Calculated properties

We ran DD-PBE0 on HSE06 geometries on the Si_Zn–V_Zn complex in wurtzite ZnO [P6_3mc, #186] (charge +2, spin 1, about Cs symmetry, nucleus: Zn with 4 O at 1.94 to 2.00 Å, 2.0 Å from the atom with the most spin, mean of 2 alike, the higher in isotropic coupling's size of 2 such) and found that its ⁶⁷Zn quadrupolar coupling constant C_Q is 16.8 MHz and its spin density integrated over the atom's Voronoi cell is 0.008 electrons. We ran r2SCAN on HSE06 geometries on the N_O–Zn_Ga complex in monoclinic ZnGaInO4 [P2/m, #10] (Ga and Zn ordered in rows, charge +1, spin 1/2, on the O site with 2 Ga and 2 Zn at a mean 1.99 Å, about Cs symmetry, nucleus: Zn with 4 O at 1.98 to 2.20 Å and 1 N at 2.20 Å, 2.2 Å from the atom with the most spin, mean of 2 alike) (remark: this charge is never the stable one) and found that its ⁶⁷Zn quadrupolar coupling constant C_Q is 20.5 MHz and its spin density integrated over the atom's Voronoi cell is 0.033 electrons. We ran PBEsol on HSE06 geometries on the Zn_Si–Zn_Si complex in diamond cubic Si (charge +1, spin 1/2, about C2h symmetry, nucleus: Zn with 3 Si at 2.37 to 2.41 Å and 1 Zn at 2.77 Å, part of the defect, 2.37 Å from the atom with the most spin, mean of 2 alike) (remark: probably depends on the cell's size; sensitive to the k-mesh) and found that its ⁶⁷Zn quadrupolar coupling constant C_Q is 46.3 MHz and its spin density integrated over the atom's Voronoi cell is 0.045 electrons.